Computed values

amorphous InGaZnO4 with a low mass density of 4.75 g cm⁻³, O atom (bonded to 1 In, 1 Ga and 1 Zn; 3.87 Å from the defect) at interstitial H (charge -1; as a hydroxyl; nearest metals In at 2.5 Å, Zn at 2.6 Å, In at 2.8 Å, Zn at 2.8 Å and Zn at 2.8 Å) by LAK on r2SCAN geometries (remark: such values missed their lab check; a learned potential made the glass; metals trap two of the electrons, and in HSE06 such forms are almost never as stable as charge +1; includes a lasting rearrangement of the glass) => quadrupole coupling C_Q of ¹⁷O 4.21 MHz